We ran r2SCAN on the point defect P_S in Zn2Mg2SSe3 in P3m1, No. 156 (1/4 substitution) and found that its ΔE_sub is 3.39 eV.

When Cd substituting for Al (next to 9 Al and 3 Cu) in CuAl3 in P-3m1 (1 in 27) is calculated with PET-OMat-S (machine-learned potential), the ΔE_sub is 0.59 eV.